compound  symmetry  theory  remark  result
Ba2(CN2)F2  P-3m1  DFT (r2SCAN)  elastically unstable  density ρ 4.15 g/cm3
Fr2MnVS4  C2/c, no. 15  r2SCAN+rVV10  -  E(VB) − E(VB−1) in the spin channel of the valence-band maximum 0.53 eV
YMgPd2  Fm-3m  DFT (r2SCAN)  metallic, and in good metals electrons carry most of the heat  B/G ratio 3.80; v_l 4.26 km/s; shear sound velocity 1.88 km/s; mean acoustic wave velocity 2.12 km/s; Debye temperature T_D 237 K; minimum lattice thermal conductivity 0.63 W m-1 K-1
BaCa4Zn5  P4/mmm  DFT (r2SCAN)  -  electric field gradient (EFG) V_zz at barium nuclei -11.1 ×10²¹ V/m²; Ba-site field-gradient asymmetry parameter 0.00; Ba NQCC (absolute value) 63.2 MHz; highest Ba NQR frequency 31.6 MHz
KTlZnF6  P-31c, no. 163  r2SCAN shifted to the HSE06 gap  -  ordinary-ray index of refraction at a wavelength of 589 nm 1.49; refractive index n_c at 589 nm 1.45
CsK2Au3Bi2  R-3m, no. 166  r2SCAN+rVV10  -  shear modulus G 11.7 GPa; Young's modulus E 30.0 GPa; Poisson's ratio 0.28; density ρ 7.94 g/cm3; bulk modulus of elasticity 22.5 GPa; universal anisotropy factor A_U 0.54
CaMn3Ge2  P63/mmc  DFT (r2SCAN)  -  interband imaginary permittivity ε″ at 3 eV 9.5; interband imaginary permittivity ε″ at 5 eV 8.5
PtGa2I4Br4  C2/m, no. 12  r2SCAN+rVV10  -  DOS-weighted average of E − E_VBM over occupied I 5p states -2.38 eV; electron occupation of the 4p subshell per bromine atom 5.3; DOS-weighted average of E − E_VBM over occupied Br 4p states -1.97 eV